Compound  Case  Functional  Remark  Quadrupole coupling C_Q of ¹⁷O [MHz]
amorphous InGaZnO₄ generated with a cooling rate of 3 K/ps  O atom (bonded to 3 In and 1 Ga; 3.32 Å from the defect) at an O vacancy (charge +2; the missing O was bonded to 3 In; nearest metals In at 1.9 Å, In at 2.3 Å, In at 2.3 Å, Ga at 3.0 Å and Ga at 3.5 Å)  HSE06 on r2SCAN geometries  such values missed their lab check; a learned potential made the glass  2.77